DFT results

Crystal & Symmetry & System & Method & Remark & Volume [Å³ per atom] \\
\hline
MoFeGa & Imm2 & parallel spins & HSE06 hybrid DFT & doubtful: it relaxed to a cell whose proportions differ from the given one's by over 8% & 14.2 \\